Calculated properties

rev-vdW-DF2 gives the reaction Ti(N(CH3)2)2Cl2* → Ti(N(CH3)2)Cl2* + N(CH3)2* on Si-terminated C49-TiSi2(021) (axes a < c < b) a breaking Ti-N bond distance at the TS of 3.33 Å, an imaginary frequency of the transition state (magnitude, rigid slab) of 92 cm-1, a net charge on the adsorbate at the saddle point (Bader partitioning) of -1.03 e and a zero-point energy contribution to the forward activation barrier of -0.01 eV.
r2SCAN-D4//ωB97X-D3(BJ) gives the homogeneous gas-phase protolytic reaction between W(CH3O)3Cl2 and CH3OH producing W(CH3O)4Cl and HCl (remark: the same calculation in ωB97M-V missed its lab check on transition metals' reaction enthalpies; strong spin-orbit coupling is left out) an enthalpy change of the reaction at 298 K of 16.0 kJ/mol.
DD-r2SCAN predicts that Hf on Si's site next to a vacancy of N in β-Si3N4 (P63/m) (on the N site with 3 Si neighbours at a mean 1.74 Å, net spin 1 μB at charge -2 and 0 μB at charge -3) (remark: such barriers missed their lab check, and real ones can be far lower) has a classical barrier to electron trapping by the defect in charge state -2, from configuration-coordinate curves of 0.00 eV and a nonradiative electron capture barrier in the Marcus approximation, charge state -2 before capture of 0.01 eV.
transition-state theory on rev-vdW-DF2//r2SCAN+rVV10 predicts that the reaction O-SiH2(NEt2)* + O3 → O-SiH2(NEtCHMe-OOOH)* (oxidant's insertion; following O-H* + SiH2(NEt2)2 → O-SiH2(NEt2)* + HNEt2; the grafted Si is bonded to one O of the surface) on α-cristobalite SiO2(101) surface with a single-silanol density of 4.9 nm⁻² (1.63 nm² cell) (remark: not checked against measurements; one determinant describes ozone poorly; other bonds change too) has a base-10 logarithm of the per-site rate (s⁻¹, per free site) of barrier crossing from the gas at 1 Torr and 200 °C of 4.7, a base-10 logarithm of the per-site rate (s⁻¹, per free site) of barrier crossing from the gas at 1 Torr and 300 °C of 4.1 and a base-10 logarithm of the per-site rate (s⁻¹, per free site) of barrier crossing from the gas at 1 Torr and 400 °C of 3.7.
r2SCAN+rVV10 predicts that SiMe3(NMe2) adsorbed on hydroxylated α-Al2O3(0001), with 5.1 terminal OH and 5.1 bridging OH per nm² (coverage 0.73 per nm², intact) (remark: a bond of the surface opens) has a slab deformation energy of 1.55 eV, a ΔE_def of the adsorbate of 0.47 eV, an interaction energy of adsorbate and substrate frozen in their adsorbed geometries of -2.90 eV and a ΔE_c,nl on adsorption (nonlocal dispersion term) of -0.65 eV.
RPBE//r2SCAN+rVV10 predicts that the etch step (*C)3Si• + COF2(g) → (*C)3SiF + COF(g) (the dangling bond taking F from COF2) on hydrogen-terminated 4H-SiC(0001) with one Si-H bond per top-layer Si atom (0.98 nm² cell) (remark: not checked against measurements; on the hexagonally stacked one of this polytype's two terraces) has an E_ads of the reactant (negative if bound) of 0.06 eV, a net energy change from isolated reactants to isolated products of -1.13 eV, a ΔE (separated reactants → adsorbed products) of -1.10 eV and a desorption energy of the gas-phase product of -0.03 eV.
PBEsol on rescaled r2SCAN geometries gives Ti (P63/mmc) (remark: not checked against measurements) a bulk ballistic conductance per unit area along [11-2-3] at 300 K of 0.713 ×10¹⁵ S/m².
PBEsol on HSE06 geometries predicts that a W substitutional on Hf complexed with a Mg substitutional on Hf (WHf–MgHf) in monoclinic HfO2 (charge -1, spin 1/2, about C1 symmetry, nucleus: O with 1 W at 1.93 Å and 2 Hf at 2.13 to 2.17 Å, 1.93 Å from the atom with the most spin) has a ¹⁷O isotropic hyperfine coupling constant of 2.93 MHz, a ¹⁷O anisotropic HFCC A_aniso (A∥ = A_iso + 2A_aniso) of -5.10 MHz, an oxygen-17 quadrupole coupling constant (QCC) of -2.27 MHz and a spin density integrated over the atom's Voronoi cell of 0.037 electrons.
rev-vdW-DF2//r2SCAN+rVV10 predicts that the reaction O-H* + O-Ti(OH)3* → (O)2Ti(OH)2* + H2O (condensation; following O-H* + TiCl4 → O-TiCl3* + HCl and then O-TiCl3* + H2O → O-TiCl2(OH)* + HCl and then O-TiCl2(OH)* + H2O → O-TiCl(OH)2* + HCl and then O-TiCl(OH)2* + H2O → O-Ti(OH)3* + HCl; the grafted Ti is bonded to two O of the surface) on anatase TiO2(001) with a terminal hydroxyl coverage of 4.7 OH/nm² (1.28 nm² cell) (remark: not checked against measurements) has a forward reaction barrier, E_a,fwd of 0.37 eV and a ΔE‡_rev (adsorbed products) of 0.08 eV.
LAK on r2SCAN geometries predicts that an O atom (bonded to 2 In and 1 Ga; to 2 In and 2 Ga without the defect; 2.67 Å from the defect) at an O vacancy (charge +2; the missing O was bonded to 2 In, 1 Ga and 1 Zn; nearest metals Ga at 2.0 Å, In at 2.1 Å, Zn at 2.2 Å, In at 2.2 Å and In at 3.4 Å) in amorphous In-Ga-Zn oxide (In:Ga:Zn = 3:2:1) (remark: such values missed their lab check; a learned potential made the glass) has a C_Q (e²qQ/h) of ¹⁷O of 3.17 MHz.
r2SCAN meta-GGA predicts that V at the Rh/α-Al2O3 coincidence phase boundary, (111) plane of Rh against the Al-terminated (0001) plane of α-Al2O3 (one solute atom per 0.75 nm², matched at 3:1 surface cells, rotated by 30°, Al2O3 strained by -2.2% and -2.2%) (remark: not checked against measurements; an idealized interface, with no sites tried inside the Al2O3; the cell's two interfaces act on each other across the thin layer; the host has moments that may be an artifact) has a min E_seg vs. substitutional solute in bulk Rh (E_seg < 0: segregation favored) of -0.36 eV.
DFT (PBEsol) gives a perovskite superlattice with SrTiO3 and SrHfO3 layered parallel to the (001) plane (1 and 3 cation planes in turn, stress-free) (remark: not checked against measurements) an energy of formation from the perovskites, 0.25 SrTiO3 + 0.75 SrHfO3 of 40.0 meV per formula unit.
r2SCAN meta-GGA predicts that TaN (P-62m) (ε-phase structure, in tension along [10-10], other stresses relaxed) has a minimum Ta–N distance at maximum stress among atoms that are neighbors in the unstrained crystal of 2.03 Å and a longest Ta-N distance at maximum stress among pairs that are neighbours in the undeformed lattice of 2.32 Å.
DFT (PBEsol) predicts that a random distribution of Ag on the Ni sublattice of NiSi (Pnma) (6.2 per 100 lattice sites, or 12% of the Ni sites) has a volumetric mass density of 6.24 g/cm3 and a volume change relative to the perfect crystal with the same number of lattice sites (uncertainty at least 0.5 percentage points) of 4.6 %.
HSE06 ΔSCF on r2SCAN+rVV10 geometries predicts that a C atom (bonded to 3 H and C) of intact adsorbed BuOH on surface-hydroxylated m-ZrO2(-111) (4.5 OH_br/nm²) (coverage 0.75 per nm²) (remark: its lab check passed, but had no case like this; a bond of the surface opens) has a C 1s core ionization energy (relative to the vacuum level of the surface with no adsorbate, calibrated using one experimental peak) of 289.79 eV.
r2SCAN meta-GGA gives CdTe (F-43m) (in uniaxial strain normal to (100), lateral lattice held) (remark: not checked against measurements; approximate; only a few wavevectors were tested) a Cauchy stress at the first lattice instability (soft-phonon type) of 9.44 GPa and a critical engineering tensile strain ε_c for the first lattice instability of 26.0 %.